DFT results

fourth transition state in the aqueous cleavage of the Si-N bond of Si(NH2)2(OH)-NHSiH3 (a cluster model of silicon nitride) by H3PO4, no further explicit waters, etchant at 1 mol/L, associative path; at this point: Si-N breaks / ωB97M-V/SMD//B3LYP-D4 / WBI of the Si–N bond to the leaving group 0.07 / partial charge on the central Si from IAO population analysis 1.87 e / IAO atomic charge on the departing N atom -1.01 e
first intermediate in the aqueous cleavage of the Si-N bond of Si(NHSiH3)(NH2)2-NHSiH3 (a cluster model of silicon nitride) by HF2⁻ with NH4⁺, 3 further explicit waters, etchant at 1 mol/L, its parts already together, associative path; at this point: adduct / ωB97M-V/SMD//B3LYP-D4 / WBI of the Si–N bond to the leaving group 0.75 / partial charge on the central Si from IAO population analysis 1.75 e / IAO atomic charge on the departing N atom -1.18 e / Wiberg bond index of the newly formed Si–F bond 0.45